{"compound": "ZrMoTe4", "space_group": "P2/m", "method": "rVV10", "theoretical band gap [eV]": 0.00}
{"compound": "cubic Ge3C5", "space_group": "P-43m", "method": "PW91", "theoretical band gap [eV]": 1.28}